When wurtzite indium monobismuthide is calculated with HSE06+D3, the magnetization M is 0.00 μB per atom.
When cubic Au2TiIn in Fm-3m is calculated with DFT (r2SCAN), the magnetization M is 0.00 μB per atom.
When Ni2ZrGe in P63/mmc is calculated with DFT (r2SCAN) (remark: the magnetic order is undecided), the magnetization M is 0.07 μB per atom.
When orthorhombic ScFeGe2 in Pbam is calculated with DFT (r2SCAN), the magnetization M is 0.00 μB per atom.
When tetragonal Fe5Ag4 in I4/mmm is calculated with DFT (r2SCAN), the magnetization M is 1.63 μB per atom.
When LiNiSbO4 in Imma is calculated with r2SCAN+U, the magnetization M is 0.00 μB per atom.
When cubic VPd6Al in Fm-3m is calculated with DFT (r2SCAN), the magnetization M is 0.00 μB per atom.
When cubic ZrSb12O20 in I23 is calculated with r2SCANh, the magnetization M is 0.00 μB per atom.
We ran r2SCANh on orthorhombic MgHg2O3 in Cmc21 and found that its magnetization M is 0.00 μB per atom.
We ran DFT (r2SCAN) on tetragonal Hf4NiAs in I422 and found that its magnetization M is 0.00 μB per atom.
We ran DFT (r2SCAN) on Ca3TaN3 in Cmcm and found that its magnetization M is 0.00 μB per atom.
When tetragonal CaSc2Au3 in P4/mmm is calculated with DFT (r2SCAN), the magnetization M is 0.00 μB per atom.